Calculated properties

TM predicts that Ti₂ZrScSb₂ (space group I4mm) has a formation energy per atom of -0.8 eV/atom. M06-HF gives GaSiCN (space group P3m1) a calculated bandgap energy of 9.3 eV. r²SCAN predicts that W₃Ta₂CN₄ (space group P3m1) has a basal-plane ρe-ph at room temperature of 48.11 uOhm cm, an e-ph resistivity at room temperature (I ∥ c) of 89.25 uOhm cm, an electron-phonon coupling strength λ of 1.020 and an electron mean free path λ (300 K) of 3.137 nm. r²SCAN predicts that PbSnGeSi (space group I2₁2₁2₁) has an average distance d_avg from Pb to the 4 nearest atoms of 2.819 angstrom.